{"formula": "HgSnCO", "sg": "R3m", "case": "neutral V_Hg, 64-site supercell, all Δμ = 0 relative to the elemental phases", "xc": "DFT (PBEsol)", "remark": "doubtful: it includes the strain energy of another functional's geometry", "ΔE_f [eV]": 3.47}
{"formula": "Y2Ga2AlInN6", "sg": "P1", "case": "neutral N vacancy (site 6 of 6), 36-atom cell", "xc": "DFT (PBE)", "net spin magnetic moment per cell [μB]": 1, "highest spin moment of any atom [μB]": 0.077}